crystal  space group  system  theory  result
Ti5Si0.75Ga2.25  #193  random solid solution  DFT (r2SCAN)  ΔEf -0.56 eV atom⁻¹
cubic GaAs  -  Ga_As-S_As associate  DFT (r2SCAN)  lowest obtained energy ΔE_min at 5.67 Å defect spacing and charge -1, measured from the closest-pair configuration 0.21 eV